Computed values

## BaCuSi (P6$_{3}$/mmc, hexagonal)
DFT (PBEsol) results
density of states within about 0.2 eV of the Fermi level: 0.702 states/eV per atom
shear modulus (Hill average): 22.58 GPa
Young's modulus (Hill average): 59.66 GPa
elastic constant C11: 88.26 GPa
elastic constant C12: 51.11 GPa
elastic constant C13: 33.18 GPa

## WB$_{2}$ (R$\bar{3}$m, rhombohedral)
BEEF-vdW results
density of states within about 0.2 eV of the Fermi level: 0.136 states/eV per atom
shear modulus (Hill average): 247.1 GPa
Young's modulus (Hill average): 585.5 GPa
elastic constant C11: 562.5 GPa
elastic constant C12: 172.6 GPa
elastic constant C13: 113.2 GPa

## Y$_{3}$C$_{2}$ (R$\bar{3}$m, rhombohedral), at 1.5 GPa
DFT-LDA results
density of states within about 0.2 eV of the Fermi level: 0.393 states/eV per atom

## NpRu$_{2}$Ge$_{2}$ (I4/mmm, tetragonal)
r²SCAN+SOC results
density of states within about 0.2 eV of the Fermi level: 0.685 states/eV per atom
largest spin moment on one atom: 3.583 μB
largest orbital moment on one atom, in size: 2.606 μB

## TiIr2Ge (Fm-3m)
AM05 results
density of states within about 0.2 eV of the Fermi level: 1.673 states/eV per atom
mean Fermi velocity: 2.043 10⁵ m/s

## CoAu$_{7}$ (Fm$\bar{3}$m, cubic)
WC results
remark: not the ground state
density of states within about 0.2 eV of the Fermi level: 0.901 states/eV per atom
spin polarisation near the Fermi level: -62.79 %
largest spin moment on one atom: 1.900 μB

## 4H-Ag, -1% uniaxial strain along [0001]
r2SCAN meta-GGA results
density of states within about 0.2 eV of the Fermi level: 0.265 states/eV per atom
mean Fermi velocity: 14.34 10⁵ m/s

## MoTiGaC (P$\bar{3}$m1, trigonal), on the lattice of MoCrGaC
vdW-DF3-opt2 results
density of states within about 0.2 eV of the Fermi level: 0.306 states/eV per atom